Simulation summary

Formula	Space group	Functional	Result
Rb3AgF4	Pmn21	r²SCAN	m_e* (DOS) 0.58 m_e; effective density of states in the conduction band at 300 K 1.1e+19 cm^-3; energy distance from the lowest conduction band to the next 0.76 eV; hole effective mass m_h* 5.5 m_e; hole density-of-states effective mass 7.7 m_e; effective density of states for holes at T = 300 K 5.3e+20 cm^-3
C11H7Cl3N2O	P-1, #2	r²SCAN+rVV10	m_e* (DOS) 6.0 m_e; effective density of states in the conduction band at 300 K 3.7e+20 cm^-3; energy distance from the lowest conduction band to the next 0.00 eV; hole effective mass m_h* 5.1 m_e; hole density-of-states effective mass 7.5 m_e; effective density of states for holes at T = 300 K 5.1e+20 cm^-3
BiSbSeBr	R-3m, #166	r²SCAN+rVV10	m_e* (DOS) 0.26 m_e; effective density of states in the conduction band at 300 K 3.3e+18 cm^-3; energy distance from the lowest conduction band to the next 0.36 eV; hole effective mass m_h* 1.5 m_e; hole density-of-states effective mass 5.2 m_e; effective density of states for holes at T = 300 K 3e+20 cm^-3
PrMnGeO5	P-1, #2	r²SCAN+U	m_e* (DOS) 4.0 m_e; effective density of states in the conduction band at 300 K 2e+20 cm^-3; spacing of the two lowest conduction bands in the spin channel of the CBM 1.10 eV; hole effective mass m_h* 3.9 m_e; hole density-of-states effective mass 5.0 m_e; effective density of states for holes at T = 300 K 2.8e+20 cm^-3
C7H5NdO7S	P-1, #2	r²SCAN+rVV10	m_e* (DOS) 12 m_e; effective density of states in the conduction band at 300 K 1e+21 cm^-3; energy distance from the lowest conduction band to the next 0.01 eV; hole effective mass m_h* 10 m_e; hole density-of-states effective mass 7.2 m_e; effective density of states for holes at T = 300 K 4.8e+20 cm^-3
Tl3Tb2ErSe6	C2/m, #12	r²SCAN+rVV10	m_e* (DOS) 3.2 m_e; effective density of states in the conduction band at 300 K 1.5e+20 cm^-3; energy distance from the lowest conduction band to the next 0.02 eV; hole effective mass m_h* 0.28 m_e; hole density-of-states effective mass 0.30 m_e; effective density of states for holes at T = 300 K 4.2e+18 cm^-3
YAgNiF6	P-31c, #163	r²SCAN+U	m_e* (DOS) 0.58 m_e; effective density of states in the conduction band at 300 K 1.1e+19 cm^-3; spacing of the two lowest conduction bands in the spin channel of the CBM 0.71 eV; hole effective mass m_h* 22 m_e; hole density-of-states effective mass 23 m_e; effective density of states for holes at T = 300 K 2.8e+21 cm^-3
Tl4As2O7	P-3m1	r²SCAN	m_e* (DOS) 0.72 m_e; effective density of states in the conduction band at 300 K 1.5e+19 cm^-3; energy distance from the lowest conduction band to the next 1.43 eV; hole effective mass m_h* 1.4 m_e; hole density-of-states effective mass 5.0 m_e; effective density of states for holes at T = 300 K 2.8e+20 cm^-3
Na2CuAuF8	P-1, #2	r²SCAN	m_e* (DOS) 14 m_e; effective density of states in the conduction band at 300 K 1.4e+21 cm^-3; energy distance from the lowest conduction band to the next 1.38 eV; hole effective mass m_h* 3.4 m_e; hole density-of-states effective mass 12 m_e; effective density of states for holes at T = 300 K 9.9e+20 cm^-3
Na3Ac2BiS6	C2/m, #12	r²SCAN+rVV10	m_e* (DOS) 2.1 m_e; effective density of states in the conduction band at 300 K 7.6e+19 cm^-3; energy distance from the lowest conduction band to the next 0.00 eV; hole effective mass m_h* 1.6 m_e; hole density-of-states effective mass 2.5 m_e; effective density of states for holes at T = 300 K 9.7e+19 cm^-3
Cu2Co(AsO4)2	P-1, #2	r²SCAN+U	m_e* (DOS) 8.4 m_e; effective density of states in the conduction band at 300 K 6.2e+20 cm^-3; spacing of the two lowest conduction bands in the spin channel of the CBM 0.12 eV; hole effective mass m_h* 3.9 m_e; hole density-of-states effective mass 4.5 m_e; effective density of states for holes at T = 300 K 2.4e+20 cm^-3
CaMn2O4 marokite	-	r²SCAN+U	m_e* (DOS) 2.6 m_e; effective density of states in the conduction band at 300 K 1e+20 cm^-3; spacing of the two lowest conduction bands in the spin channel of the CBM 0.02 eV; hole effective mass m_h* 3.3 m_e; hole density-of-states effective mass 3.6 m_e; effective density of states for holes at T = 300 K 1.7e+20 cm^-3
CrTi5(PO4)6	P1, #1	r²SCAN+U	m_e* (DOS) 13 m_e; effective density of states in the conduction band at 300 K 1.2e+21 cm^-3; spacing of the two lowest conduction bands in the spin channel of the CBM 0.09 eV; ΔE from CBM to opposite-spin CBM 0.98 eV; hole effective mass m_h* 13 m_e; hole density-of-states effective mass 5.2 m_e
Rb3I2Br	Immm, #71	r²SCAN+rVV10	m_e* (DOS) 0.35 m_e; effective density of states in the conduction band at 300 K 5.3e+18 cm^-3; energy distance from the lowest conduction band to the next 1.54 eV; hole effective mass m_h* 2.4 m_e; hole density-of-states effective mass 2.8 m_e; effective density of states for holes at T = 300 K 1.2e+20 cm^-3
Cs2KLuSb2	Ibam, #72	r²SCAN+rVV10	m_e* (DOS) 1.1 m_e; effective density of states in the conduction band at 300 K 2.9e+19 cm^-3; energy distance from the lowest conduction band to the next 0.01 eV; hole effective mass m_h* 1.2 m_e; hole density-of-states effective mass 2.7 m_e; effective density of states for holes at T = 300 K 1.1e+20 cm^-3
RbCeSnSe3	P2_1/m, #11	r²SCAN+rVV10	m_e* (DOS) 0.56 m_e; effective density of states in the conduction band at 300 K 1.1e+19 cm^-3; spacing of the two lowest conduction bands in the spin channel of the CBM 0.50 eV; ΔE from CBM to opposite-spin CBM 0.03 eV; hole density-of-states effective mass 18 m_e; effective density of states for holes at T = 300 K 1.9e+21 cm^-3